| compound | space group | method | volume per atom [Å^3/atom] |
|---|---|---|---|
| Mg₃SnO | Pm-3m, #221 | DFT-PBE | 17 |